DFT results

Crystal & Symmetry & Case & Theory & Remark & Result \\
\hline
BiTiBaNaO₆ & F4̄3m & pressurized to 12 GPa & revPBE & doubtful & hole mass (harmonic mean over directions) 1.325 m_e \\
CdPb6Se2Te5 & R3m & - & DFT-PBE & - & hole mass (harmonic mean over directions) 0.800 m_e \\
Ag2Mg2CS & P4mm & - & DFT-PBEsol & - & hole mass (harmonic mean over directions) 0.274 m_e \\
AlIn₃Cu₄O₈ & P2/m & [001] axis strained by +1%, remaining dimensions unchanged & DFT-r2SCAN & doubtful & hole mass (harmonic mean over directions) 3.214 m_e \\
SnSiGe2O8 & C2/m & C2/m order with 33% unlike pairs & RPBE & - & hole mass (harmonic mean over directions) 1.422 m_e \\
SnHfPb₂O₆ & I4/m & - & DFT-PBE & - & hole mass (harmonic mean over directions) 1.015 m_e \\
MoWSe₃Te & - & 2D slab, uniaxial ΔL/L_0 = +0.75% along the in-plane direction orthogonal to a shortest lattice vector & DFT-PBE & - & hole mass (harmonic mean over directions) 0.568 m_e; energy relative to the unstrained cell 0.506 meV/atom; uniaxial stress, positive in tension 0.747 N/m \\
chalcopyrite BeSiN₂ & - & - & mBJ & doubtful & hole mass (harmonic mean over directions) 0.738 m_e \\